First-principles data

- Mg<sub>3</sub>Cd<sub>3</sub>S<sub>4</sub>Te<sub>2</sub> [P3m1]: r2SCAN lattice constant a 4.248 Å, lattice constant c 20.92 Å